According to r2SCAN, Ge on Al's site next to interstitial H in wurtzite AlN (space group P63mc) (charge 0) has a Bader charge of N (mean over 3 atoms 1.9 Å from the defect's centre) of -2.15 e, a Bader charge of Al (mean over 2 atoms 2.2 Å from the defect's centre) of 2.42 e, a Bader charge of Al (mean over 2 atoms 2.7 Å from the defect's centre) of 2.41 e, a Bader charge of N (mean over 2 atoms 2.8 Å from the defect's centre) of -2.39 e, a Bader charge of N (one atom 2.9 Å from the defect's centre, the lower in value of 2 sorts there) of -2.39 e and a Bader charge of N (one atom 2.9 Å from the defect's centre, the higher in value of 2 sorts there) of -2.18 e.
At the r2SCAN on r2SCAN+rVV10 geometries level, an N atom (in C11H24N3Zr, which has no bond to the surface; bonded to 2 C and Zr; one of 2 alike) of reacted ZrCp(NMe2)3 (turned into C11H24N3Zr (with H from the slab, with no bond to the surface)) on ruthenium (0001) bearing a complete H adlayer in the fcc positions (at a coverage of 0.99/nm²) (remark: other products may be lower; the hole is probably overscreened in this small cell; a charge-transfer final state, so the main line may lie higher) shows a Bader charge of N (with the core hole, counting its charge) of -1.21 e and an adsorbate's gain of Bader electrons with the core hole (which overstates the charge transfer) of 0.78.
According to r2SCAN on r2SCAN+rVV10 geometries, a surface N atom (bonded to 3 Si, and to Hf of the adsorbate; 1.4 Å below the adsorbate-free surface's top heavy atom) beside intact adsorbed HfI4 on NH<sub>2</sub>/NH-terminated a-Si<sub>3</sub>N<sub>4</sub> (4.3 NH<sub>2</sub> nm⁻², 4.3 NH nm⁻²) (at a coverage of 0.86/nm²) (remark: one small patch, and a learned potential made the glass; the surface is metastable, as it has a lower form; at best metastable, as a reacted form is lower) has a Bader charge of N (ground state) of -2.24 e and a Bader charge of N (with the core hole, counting its charge) of -1.72 e.
According to r2SCAN on r2SCAN+rVV10 geometries, an N atom (in C2H6N; bonded to 2 C, and to Si of the surface; N-C 1.46 Å, N-surface Si 1.71 Å) of reacted Sn(NMe2)4 (split into C4H12Cl2N2Sn (with Cl2 from the slab, with no bond to the surface) and 2 × C2H6N (on Si)) on Si(100)-(2×1) with the dangling bond of every dimer atom saturated by one Cl (at a coverage of 0.85/nm²) (remark: other products may be lower) has a Bader charge of N (ground state) of -1.59 e, a Bader charge of N (with the core hole, counting its charge) of -1.36 e and an adsorbate's gain of Bader electrons with the core hole (which overstates the charge transfer) of 0.26.
At the r2SCAN on r2SCAN+rVV10 geometries level, an N atom (in a molecule with no bond to the surface; bonded to 2 C and Si; accepting an H bond from O; one of 2 alike) of intact adsorbed SiH2(NEt2)2 on SiO<sub>2</sub>(101) (α-cristobalite, single SiOH: 4.9 nm⁻²) (at a coverage of 0.61/nm²) shows a Bader charge of N (ground state) of -1.55 e, a Bader charge of N (with the core hole, counting its charge) of -1.34 e and an adsorbate's gain of Bader electrons with the core hole (which overstates the charge transfer) of 0.09.
According to r2SCAN, a pair made of P on the N site and a H interstitial defect (P<sub>N</sub>–H<sub>i</sub>) in wurtzite gallium(III) nitride (space group P6<sub>3</sub>mc, no. 186) (charge +1, atom: N with 1 H at 1.02 Å and 3 Ga at 1.95 to 1.98 Å, 1.0 Å from the defect) has a Bader charge of N (ground state) of -1.48 e and a change in the Bader charge of N (from the perfect crystal) of 0.13 e.
According to r2SCAN on r2SCAN+rVV10 geometries, an N atom (in C6H18HfN3; bonded to 2 C and Hf; one of 3 alike) of the adsorbed product of the step O-H* + Hf(NMe2)4 → O-Hf(NMe2)3* + HNMe2 on TiN(111), with a full layer of O in the places of the next N, and H on one O in three (coverage 1.08 per nm²) (remark: an idealized termination; the product may have lower forms) has a Bader charge of N (ground state) of -1.28 e.